Computed values

an isolated pair of neutral Cl and Ru atoms, lowest electronic state found, spin-unrestricted / scalar-relativistic MP2 (remark: unlike r2SCAN's) / difference between the numbers of majority- and minority-spin electrons at 1.3 Å 1 / difference between the numbers of majority- and minority-spin electrons at 1.4 Å 1